First-principles data

glassy La2O3, reaction La-O + H2O → La-OH + H-O of one molecule with one La-O bond, at one 2.34 Å bond picked as typical, with the attacked La bonded to 7 O, and the leaving O to 4 La at angles of 96°, 102° and 102° to the bond, at the transition state by r2SCAN+rVV10 (remark: a learned potential made the glass; other bonds change too; the attacked bond doesn't fully break) => distance from the attacked La to the leaving O 2.44 Å, distance from the attacked La to the molecule's O 2.94 Å, distance from the molecule's O to the transferred H 1.31 Å, distance from the leaving O to the transferred H 1.08 Å